According to DFT (r2SCAN), FePd6Sb (P4/mmm) has an occupation n_3d per Fe atom of 6.3, an occupied Fe 3d band center relative to the Fermi level of -4.27 eV, an occupation n_4d per Pd atom of 9.4, an occupied Pd 4d band center relative to the Fermi level of -2.90 eV, an occupation n_5s per Sb atom of 1.6 and an occupied Sb 5s band center relative to the Fermi level of -9.93 eV.

At the DFT (r2SCAN) level, orthorhombic LaRuGa4 (#63) shows an occupation n_5d per La atom of 2.3, an occupied La 5d band center relative to the Fermi level of -2.43 eV, an occupation n_4f per La atom of 0.2, an occupied La 4f band center relative to the Fermi level of -1.47 eV, an occupation n_4d per Ru atom of 7.5 and an occupied Ru 4d band center relative to the Fermi level of -2.04 eV.

According to r²SCAN+rVV10, KNaAuP (P21/m) has an occupation n_3p per K atom of 6.0, an occupied K 3p band center relative to the valence band maximum of -14.47 eV, an occupation n_5d per Au atom of 9.7, an occupied Au 5d band center relative to the valence band maximum of -4.13 eV, an occupation n_3p per P atom of 4.4 and an occupied P 3p band center relative to the valence band maximum of -1.81 eV.

According to DFT (r2SCAN), tetragonal La2RuCuN (#123) has an occupation n_5d per La atom of 2.0, an occupied La 5d band center relative to the Fermi level of -2.30 eV, an occupation n_4f per La atom of 0.2, an occupied La 4f band center relative to the Fermi level of -2.05 eV, an occupation n_4d per Ru atom of 6.9 and an occupied Ru 4d band center relative to the Fermi level of -2.46 eV.

According to DFT (r2SCAN), orthorhombic AgBi2IrO8 (#65) has an occupation n_5d per Ir atom of 6.2, an occupied Ir 5d band center relative to the Fermi level of -4.69 eV, an occupation n_2p per O atom of 4.9 and an occupied O 2p band center relative to the Fermi level of -3.71 eV.

At the r²SCAN+rVV10 level, C13H7Cl2N2O2 (P-1) shows an occupation n_2p per C atom of 2.7, an occupied C 2p band center relative to the valence band maximum of -5.37 eV, an occupation n_1s per H atom of 0.7, an occupied H 1s band center relative to the valence band maximum of -6.19 eV, an occupation n_2p per O atom of 4.4 and an occupied O 2p band center relative to the valence band maximum of -3.55 eV.

At the r²SCAN+U level, monoclinic BiMnSnO6 (#7) shows an occupation n_5s per Sn atom of 0.6, an occupied Sn 5s band center relative to the Fermi level of -7.53 eV, an occupation n_5p per Sn atom of 0.8, an occupied Sn 5p band center relative to the Fermi level of -5.05 eV, an occupation n_2p per O atom of 5.0 and an occupied O 2p band center relative to the Fermi level of -3.58 eV.

At the DFT (r2SCAN) level, monoclinic BaIn2Sn3 (#12) shows an occupation n_5s per Sn atom of 1.5, an occupied Sn 5s band center relative to the Fermi level of -6.98 eV, an occupation n_5p per Sn atom of 2.6 and an occupied Sn 5p band center relative to the Fermi level of -2.87 eV.

According to DFT (r2SCAN), YNiGa3 (I-4m2) has an occupation n_4p per Ga atom of 2.4 and an occupied Ga 4p band center relative to the Fermi level of -3.45 eV.

According to r²SCAN+rVV10, K2NaH2IO6·4H2O (P-1) has an occupation n_3p per K atom of 6.0, an occupied K 3p band center relative to the valence band maximum of -11.35 eV, an occupation n_1s per H atom of 0.4, an occupied H 1s band center relative to the valence band maximum of -6.50 eV, an occupation n_5p per I atom of 1.5 and an occupied I 5p band center relative to the valence band maximum of -5.79 eV.

According to r²SCAN+rVV10, Cs6AuI2Br3 (C2/m) has an occupation n_4p per Br atom of 5.8 and an occupied Br 4p band center relative to the valence band maximum of -1.33 eV.

According to r²SCAN+rVV10, monoclinic Ti(IO3)2F2 (#4) has an occupation n_2p per F atom of 5.6 and an occupied F 2p band center relative to the valence band maximum of -3.19 eV.